α-CuN3 was studied in BLYP, where its cell volume per atom equals 60.5 Å^3/atom.